Simulation summary

1. formation of neutral [Ru(C3H2O4)(OH)(H2O)3] and H⁺ from the [Ru(C3H2O4)(H2O)4]⁺ cation in water, ligand, in any protonation state: malonate: ωB97M-V/SMD//B3LYP-D4 with no outer waters and a literature proton hydration energy (remark: this method missed its lab check; the method's mean absolute error on like measurements is 4.1 log units) acid ionization constant (pK_a) at 25 °C -1.7, standard Gibbs free energy of reaction at 25 °C -9.9 kJ/mol